DFT results

amorphous In-Ga-Zn-O (In:Ga:Zn = 1:2:1), Ga atom (bonded to 4 O; 3.33 Å from the defect) at an O vacancy (charge +2; the missing O was bonded to 2 In, 1 Ga and 1 Zn; nearest metals Ga at 2.1 Å, In at 2.3 Å, Zn at 2.6 Å, In at 3.1 Å and Zn at 3.3 Å)
functional: HSE06 on r2SCAN geometries
remark: such values missed their lab check; a learned potential made the glass
⁷¹Ga C_Q: 14.5 MHz

aluminum nitride, B-on-Al substitution next to an O-on-N substitution, charge 0, spin 1/2, about Cs symmetry, nucleus: Al with 4 N at 1.89 to 1.92 Å, 3.11 Å from the atom with the most spin, mean of 2 alike
functional: HSE
remark: the isotropic part lacks core polarization
principal ²⁷Al hyperfine coupling of smallest magnitude: 20.7 MHz
²⁷Al principal hyperfine constant A$_{ii}$ (middle in magnitude): 21.3 MHz
principal ²⁷Al hyperfine coupling of largest magnitude: 25.6 MHz

non-crystalline Ga$_{2}$O$_{3}$, Ga atom (bonded to 5 O; 3.62 Å from the defect) at interstitial H (charge -1; as H on metal; nearest metals Ga at 1.7 Å, Ga at 1.8 Å, Ga at 2.6 Å, Ga at 2.9 Å and Ga at 3.2 Å)
functional: r²SCAN
remark: not checked against measurements; a learned potential made the glass; usually not the lowest form at this charge; without the cell's charged background, about 0.2 eV higher per unit of positive charge; with the core hole its sign may differ
Ga 1s BE shift (initial state only) vs. mean Ga BE of the defect-free film: -0.61 eV
ΔE$_{B}$(Ga 1s, initial state) with respect to the same site in the defect-free cell: -0.13 eV

decomposition of chemisorbed or physisorbed CoH(PF$_{3}$) to surface-bound Co(PF$_{3}$) and H on Co/Si-terminated CoSi$_{2}$(110)
functional: optB88-vdW//rev-vdW-DF2
remark: the same calculation in rev-vdW-DF2 missed its lab check
transition-state energy relative to the adsorbed reactant: 0.04 eV

perovskite SrZrO3 with 1 Cd for Sr in 8 formula units, stress-free, space group Pm, pseudocubic axes a ≤ b ≤ c
functional: r2SCAN+rVV10
remark: not checked against measurements
unit-cell edge length a: 4.075 Å
lattice parameter b: 4.088 Å
unit cell parameter c: 4.093 Å
V per formula unit: 68.17 Å3
mean metal–anion–metal bridging angle between octahedra: 153.7 °
maximum angular distortion of the unit cell from 90°: 0.3 °

one H$_{2}$ molecule on a freestanding defect-free 1H-WS$_{2}$ single layer, at the transition state for passing through
functional: r2SCAN+rVV10
remark: the gas bonds to the opening on its way, and may stay there; the molecule splits and forms again on the way
centre-of-mass distance to the sheet's mid-plane: 2.06 Å
tilt angle of the molecule with respect to the normal of the sheet: 62 °
atoms-in-molecules (AIM) net charge of the molecule: 0.02 e
closest H(molecule)···S(sheet) contact: 1.36 Å
closest H(molecule)···W(sheet) contact: 1.97 Å
intramolecular H–H distance: 2.945 Å

reaction Al(CH3)(Cp)* → Al(Cp)* + CH3* on Al-terminated D023-ZrAl3(110)
functional: rev-vdW-DF2
remark: this method puts whole depositions too far uphill
reaction energy relative to isolated adsorbed species, without coadsorbate interactions: -0.07 eV

TaC (space group Fm-3m), free-standing 0.44 nm diameter [100] nanowire, 6 atoms per repeat, as Ta3C3, in a competing spin state with moments of up to 0.04 μB that sum to 0.08 μB
functional: r²SCAN
remark: not checked against measurements; very sensitive to the Fermi level; another spin state competes
ballistic conductance per unit cross-sectional area along the wire at 300 K: 0.634 ×10¹⁵ S/m²